DFT results

Formula & Case & Theory & Remark & Energy of the substitutional Cu above the most stable state of Cu there [eV] & Energy of the pair of substitutional Cu and a vacancy on Rh sites above the most stable state of Cu there [eV] \\
\hline
interface diffusion of Cu along the Rh(111)‖3C-SiC(111) coincidence interface (Si-terminated 3C-SiC) & periodic interface cell with 4:3 surface cells, 30° between the lattices, SiC strain 0.7% × 0.7% & DFT-r2SCAN & this method missed its lab check; an idealized interface & 0.00 & 1.52 \\